{"compound": "Pb2VF8", "space_group": "C2/m", "method": "r²SCAN+U", "2p orbital population per F atom (occupied states)": 5.6, "mean energy of the filled fluorine 2p states measured from the valence band edge [eV]": -3.77}
{"compound": "Ti3NSe3", "space_group": "P21/m, #11", "method": "DFT (r2SCAN)", "3d orbital population per Ti atom (occupied states)": 2.6, "titanium 3d band centre (filled states only, Fermi level at zero) [eV]": -2.79, "2p orbital population per N atom (occupied states)": 4.2, "nitrogen 2p band centre (filled states only, Fermi level at zero) [eV]": -5.51, "4p orbital population per Se atom (occupied states)": 4.5, "selenium 4p band centre (filled states only, Fermi level at zero) [eV]": -3.42}
{"compound": "LiLaBi", "space_group": "P63/mmc, #194", "method": "r²SCAN+rVV10", "5d orbital population per La atom (occupied states)": 2.3, "lanthanum 5d band centre (filled states only, Fermi level at zero) [eV]": -2.05, "4f orbital population per La atom (occupied states)": 0.1, "lanthanum 4f band centre (filled states only, Fermi level at zero) [eV]": -1.80, "6s orbital population per Bi atom (occupied states)": 1.6, "bismuth 6s band centre (filled states only, Fermi level at zero) [eV]": -11.27}
{"compound": "Er3Cu4Sn4", "space_group": "Immm, #71", "method": "DFT (r2SCAN)", "5d orbital population per Er atom (occupied states)": 2.2, "erbium 5d band centre (filled states only, Fermi level at zero) [eV]": -2.49, "3d orbital population per Cu atom (occupied states)": 9.7, "copper 3d band centre (filled states only, Fermi level at zero) [eV]": -3.26, "5s orbital population per Sn atom (occupied states)": 1.4, "tin 5s band centre (filled states only, Fermi level at zero) [eV]": -8.01}
{"compound": "LaIn2Ge", "space_group": "P4mm", "method": "DFT (r2SCAN)", "5p orbital population per In atom (occupied states)": 1.8, "indium 5p band centre (filled states only, Fermi level at zero) [eV]": -3.09, "4s orbital population per Ge atom (occupied states)": 1.4, "germanium 4s band centre (filled states only, Fermi level at zero) [eV]": -8.01, "4p orbital population per Ge atom (occupied states)": 2.7, "germanium 4p band centre (filled states only, Fermi level at zero) [eV]": -2.26}
{"compound": "CaCuF6", "space_group": "R-3m, #166", "method": "DFT (r2SCAN)", "3d orbital population per Cu atom (occupied states)": 8.6, "copper 3d band centre (filled states only, Fermi level at zero) [eV]": -4.40, "2p orbital population per F atom (occupied states)": 5.6, "fluorine 2p band centre (filled states only, Fermi level at zero) [eV]": -2.51}
{"compound": "Ti10CoSb5", "space_group": "I422, #97", "method": "DFT (r2SCAN)", "5p orbital population per Sb atom (occupied states)": 3.8, "antimony 5p band centre (filled states only, Fermi level at zero) [eV]": -3.89}
{"compound": "BaPd2As2", "space_group": "P21/m, #11", "method": "DFT (r2SCAN)", "4p orbital population per As atom (occupied states)": 3.8, "arsenic 4p band centre (filled states only, Fermi level at zero) [eV]": -3.24}
{"compound": "La2NbPt3Si4", "space_group": "P-4m2, #115", "method": "DFT (r2SCAN)", "5d orbital population per Pt atom (occupied states)": 8.9, "platinum 5d band centre (filled states only, Fermi level at zero) [eV]": -4.26, "3p orbital population per Si atom (occupied states)": 2.8, "silicon 3p band centre (filled states only, Fermi level at zero) [eV]": -3.57}
{"compound": "Y3TaB7", "space_group": "Cmcm, #63", "method": "DFT (r2SCAN)", "4d orbital population per Y atom (occupied states)": 2.0, "yttrium 4d band centre (filled states only, Fermi level at zero) [eV]": -2.68, "5d orbital population per Ta atom (occupied states)": 3.8, "tantalum 5d band centre (filled states only, Fermi level at zero) [eV]": -3.06, "2p orbital population per B atom (occupied states)": 2.5, "boron 2p band centre (filled states only, Fermi level at zero) [eV]": -3.33}
{"compound": "Ba2CrNbS6", "space_group": "C2/m, #12", "method": "DFT (r2SCAN)", "5p orbital population per Ba atom (occupied states)": 6.0, "mean energy of the filled barium 5p states measured from the valence band edge [eV]": -12.38, "3d orbital population per Cr atom (occupied states)": 4.7, "mean energy of the filled chromium 3d states measured from the valence band edge [eV]": -2.23, "4d orbital population per Nb atom (occupied states)": 3.8, "3p orbital population per S atom (occupied states)": 4.9}
{"compound": "La2Ir2Ga", "space_group": "C2/c, #15", "method": "DFT (r2SCAN)", "4s orbital population per Ga atom (occupied states)": 1.2, "gallium 4s band centre (filled states only, Fermi level at zero) [eV]": -6.82, "4p orbital population per Ga atom (occupied states)": 2.1, "gallium 4p band centre (filled states only, Fermi level at zero) [eV]": -2.74}
{"compound": "PtTe2", "space_group": "R-3m, #166", "method": "r²SCAN+rVV10", "5d orbital population per Pt atom (occupied states)": 8.8, "platinum 5d band centre (filled states only, Fermi level at zero) [eV]": -4.34, "5s orbital population per Te atom (occupied states)": 1.9, "tellurium 5s band centre (filled states only, Fermi level at zero) [eV]": -11.86, "5p orbital population per Te atom (occupied states)": 4.1, "tellurium 5p band centre (filled states only, Fermi level at zero) [eV]": -3.57}
{"compound": "Hf3Zr3AlBi2", "space_group": "P-62m, #189", "method": "DFT (r2SCAN)", "5d orbital population per Hf atom (occupied states)": 3.1, "hafnium 5d band centre (filled states only, Fermi level at zero) [eV]": -1.67, "4d orbital population per Zr atom (occupied states)": 3.1, "zirconium 4d band centre (filled states only, Fermi level at zero) [eV]": -1.62, "3p orbital population per Al atom (occupied states)": 2.4, "aluminum 3p band centre (filled states only, Fermi level at zero) [eV]": -2.30}
{"compound": "Na3ScF7", "space_group": "Cm, #8", "method": "DFT (r2SCAN)", "3d orbital population per Sc atom (occupied states)": 1.0, "scandium 3d band centre (filled states only, Fermi level at zero) [eV]": -2.68, "2p orbital population per F atom (occupied states)": 5.6, "fluorine 2p band centre (filled states only, Fermi level at zero) [eV]": -1.98}
{"compound": "V2Mn4Ga3", "space_group": "P-3m1, #164", "method": "DFT (r2SCAN)", "4p orbital population per Ga atom (occupied states)": 2.7, "gallium 4p band centre (filled states only, Fermi level at zero) [eV]": -3.65}